DFT results

Formula; Symmetry; System; Method; Remark; Result
HfZrO4; P-1; Ge on Zr's site, an ordered alloy; r2SCAN with HSE06 band edges + a polaron self-interaction correction; "the carriers may be the host's own; a charge may not be stable; the host's gap may be too narrow; the carriers probably lie mostly on the host's atoms"; "(2+/+) level relative to the valence band maximum 0.72 eV; (2+/+) level's depth below the conduction band minimum 4.66 eV"
alpha-Al2O3; #167; interstitial Au; DD-RSH-CAM; "a lower state may be missing; spin-orbit coupling matters here, and is left out; the carriers may be the host's own; less sure for a partly filled d or f shell; an unsure finite-size correction; a charge may not be stable; the host's gap may be too wide; the guest may have taken a host atom's site; this method missed its lab check"; "(5+/4+) level relative to the valence band maximum 1.45 eV; (5+/4+) level's depth below the conduction band minimum 8.53 eV"
C; Fd-3m; S on C's site, in its lowest form at each charge; r2SCAN; -; "(2+/+) level relative to the valence band maximum 1.86 eV; pressure coefficient of the (+2/+1) charge transition level with respect to the valence band edge 3 meV/GPa; d[E_C − ε(+2/+1)]/dP 3 meV/GPa"
beta-Si3N4; -; Si vacancy, net spin moment: 1 μB for charge -3, 0 μB for charge -4; DD-r2SCAN; an unsure charge correction; "(3-/4-) level relative to the valence band maximum 3.97 eV; (3-/4-) level's depth below the conduction band minimum 2.98 eV"
ferroelectric LiNbO3; R3c; Zr on Li's site; HSE06; "less sure for a partly filled d or f shell; the host's gap is unsure"; "(3+/2+) level relative to the valence band maximum 4.37 eV; (3+/2+) level's depth below the conduction band minimum 0.86 eV"
diamond cubic Si; -; Se–Se defect pair (Se_Si–Se_Si), net spin moment: 1 μB for charge +1, 0 μB for charge 0; r2SCAN; "depends on the cell's size; this method missed its lab check"; "(+/0) level relative to the valence band maximum 0.65 eV; donor ionization energy (+/0) 0.12 eV"
adsorbed H atom on suspended monolayer SnS with the puckered, black-phosphorus-like structure; -; -; dielectric-dependent range-separated hybrid r2SCAN; "one charge is never the lowest in HSE06 (negative U); such values missed their lab check"; "(+/0) level relative to the valence band maximum 1.94 eV; donor ionization energy (+/0) 1.15 eV; defect level ε(+1/0) with respect to the vacuum level -3.73 eV; acceptor ionization energy (0/-) 1.39 eV; (0/-) level's depth below the conduction band minimum 1.69 eV; defect level ε(0/-1) with respect to the vacuum level -4.28 eV"
zinc-blende BP; #216; Si substituting for B; r2SCAN with HSE06 band edges + a hydrogenic model with r2SCAN's band mass; this method missed its lab check; "(+/0) level relative to the valence band maximum 1.91 eV; donor ionization energy (+/0) 0.06 eV"